{"compound": "Pt2Ir2La2P3", "space_group": "No. 119", "system": "(100)-oriented surface, 4.1 Å film", "method": "PET-MAD-S 1.6 (machine-learned potential)", "surface energy σ [J/m^2]": 1.44}